Compound	Case	Theory	Lowest Γ-point phonon frequency excluding acoustic modes (imaginary reported as negative) [cm⁻¹]
MoSe2	sheet, -0.5% biaxial strain in its plane	DFT-PBE	162.8